First-principles data

formula; case; theory; remark; result
a-InGaZnO4 model prepared by cooling at 3 K/ps; "O atom (bonded to 2 Ga and 1 Zn; 2.41 Å from the defect) at an O vacancy (charge +2; the missing O was bonded to 2 Ga and 1 Zn; nearest metals Ga at 1.9 Å, Ga at 2.0 Å, Zn at 2.7 Å, Zn at 2.8 Å and Zn at 3.2 Å)"; DFT (r2SCAN); "not checked against measurements; a learned potential made the glass; without the cell's charged background, about 0.2 eV higher per unit of positive charge; with the core hole its sign may differ"; "initial-state O 1s binding-energy shift (relative to its element's mean in the defect-free film) 0.75 eV; initial-state O 1s binding-energy shift (relative to the same atom without the defect) 0.30 eV"
α-cristobalite SiO2(101) slab terminated with F at an areal density of 4.9 nm⁻²; "etch step (*O)SiF3 + CF2(g) → SiF3-CF2-*O (CF2 inserting into the Si-O back bond; once the site has reacted with 2 HF), 1.63 nm² cell"; transition-state theory on r²SCAN+rVV10; this method missed its lab check on barriers; "log10 of the rate of crossing the barrier in s⁻¹ (from the gas at 1 Torr, per free site, 25 °C) -6.0; log10 of the rate of crossing the barrier in s⁻¹ (from the gas at 1 Torr, per free site, 250 °C) -3.3; log10 of the rate of crossing the barrier in s⁻¹ (from the gas at 1 Torr, per free site, 600 °C) -1.7; log10 of the rate constant of crossing the barrier in s⁻¹ (from the adsorbed state, 25 °C) -2.9; log10 of the rate constant of crossing the barrier in s⁻¹ (from the adsorbed state, 250 °C) 2.9; log10 of the rate constant of crossing the barrier in s⁻¹ (from the adsorbed state, 600 °C) 6.0"
Ru(0001) (clean surface); "reaction EtSH → SEt* + H* (by S-H scission; EtSH = ethanethiol), 1.01 nm² cell"; optB88-vdW//r²SCAN+rVV10; r2SCAN+rVV10 missed its lab check on barriers; "activation barrier (from the adsorbed state) 0.22 eV; transition-state energy (relative to the separated reactants) -1.38 eV"
Cl atom adsorbed on the amorphous HfO2 surface at 6.7 OH/nm²; coverage 0.84 per nm²; HSE06-D3//r²SCAN+rVV10; "not checked against measurements; one small patch, and a learned potential made the glass"; "adsorption energy (negative if bound) -1.41 eV; adsorption energy (against half a free Cl2 molecule) -0.09 eV"